DFT results

The (10-12) surface plane of hexagonal Rh₃SbTe₂ (P6₃/mmc) was studied in r2SCAN+rVV10, where its surface energy γ equals 0.97 J/m².
Sc6(CN2)3N4 (C2/m) was studied in r2SCAN, where its mass per unit volume equals 3.07 g/cm3, its E_compound − E_competing phases equals 59 meV atom⁻¹ and its E_coh equals 6.35 eV/atom.
The (11-22) surface plane of hexagonal Ca₂Th₃Ge₃C (P6₃/mcm) was studied in r2SCAN, where its surface energy γ equals 1.08 J/m².
Within r2SCAN, orthorhombic Hf₂AlC (Cmcm) is found to have a net magnetic moment μ of 0.00 μ_B/atom.
Within r2SCAN, triclinic Fe₇Pd₃ (P-1) is found to have a net magnetic moment μ of 2.11 μ_B/atom.
orthorhombic Na₂BiCu₄O₈ (Ibam) was studied in r2SCAN, where its mass per unit volume equals 5.77 g/cm3, its E_coh equals 3.87 eV/atom and its total DOS at the Fermi energy equals 0.17 per eV per atom.
Within the study of a defect (r2SCAN, along one configuration coordinate), P on S's site in AgHg2BS4 (Pmn21) is found to have a defect Huang-Rhys factor S of 9.3 and a room-temperature spectral width of the acceptor emission of 0.31 eV.
Within r2SCAN, AlGe3V8O16 (P-4m2) is found to have a mass per unit volume of 5.16 g/cm3, an E_compound − E_competing phases of 135 meV atom⁻¹, an E_coh of 5.81 eV/atom and a total DOS at the Fermi energy of 0.22 per eV per atom.